Computed values

| compound | functional | result |
|---|---|---|
| Σ = 7 (111) twist boundary in copper with P replacing the tightly packed Cu atom | r²SCAN (our DFT code, relaxing) | segregation energy per defect -0.234 eV; boundary energy 0.318 J/m²; excess volume 0.421 Å |
| Σ13(320) boundary in rhodium with one sulfur atom in interstice 1, another replacing the host atom at the tight site and silicon replacing the host atom at the loose site | PET-MAD (a learned potential) | segregation energy per defect -1.25 eV; boundary energy -0.892 J/m²; excess volume 1.76 Å |
| Ru (20-23) grain boundary (structure 2) | r²SCAN (our DFT code, on a learned potential's structure) | specific resistance 0.7029 fΩ m² |
| insertion channel of the Ga(PH<sub>2</sub>) + H<sub>3</sub>Ge-Cl reaction | ωB97M-V (Psi4, basis: jun-cc-pV(Q+d)Z) | binding energy of the complex 21.64 kJ/mol; insertion barrier 45.33 kJ/mol; reaction energy -130.72 kJ/mol |
| Σ3 twist (110) grain boundary in Cu with S for its roomy atom, in a 3-fold cell | PET-MAD (a learned potential) | segregation energy per defect -0.211 eV; boundary energy 0.719 J/m²; excess volume 0.314 Å |
| Σ11(113) GB in Ir with substitutional Si at the compressed site | PET-MAD (a learned potential) | segregation energy per defect -0.127 eV; boundary energy 0.29 J/m²; excess volume 1.15 Å |
| Sn substituting for Si on the film side of the interface between Si and amorphous Ti<sub>0.50</sub>Si<sub>0.50</sub> (sample 23, site 3, coordinated by 5 Ti and 2 Si) | r²SCAN (VASP, relaxed) | segregation energy from the bulk -0.427 eV; shift of the electron barrier -0.0485 eV; volume added by the dopant 4.16 Å³ |
| substitutional As on Si site 1 (3 Ge and 1 Si neighbors) in layer 3 of the a-Ti<sub>0.50</sub>(Si,Ge)0.50/Si<sub>0.5</sub>Ge<sub>0.5</sub> interface (sample 7) | a tunnelling model on HSE06+SOC | log10 of the contact resistivity in Ω cm² -9.45 |